compound, case, method, remark, shortest Ag-Ag bond length in the cluster [Å], min. distance to a surface oxygen atom [Å], cluster charge by Bader (QTAIM) partitioning [e], sum of the Hirshfeld spin moments of the cluster atoms [Bohr magnetons], "binding energy of the cluster to the surface, relative to the free cluster in the same frozen geometry (positive if bound) [eV]"
Ag_5 supported on the 0.5 ML (2×1) phase of O chemisorbed in the threefold hollows of Mo(110), energetically preferred 3D or upright adsorption geometry, r2SCAN+rVV10, -, 2.65, 2.34, 0.12, 0.0, 5.55
Ag_5/RuO2(110) (clean surface), energetically preferred 3D or upright adsorption geometry, PBEsol, the slab's magnetism may be an artefact, 2.65, 2.13, 1.15, 0.0, 5.52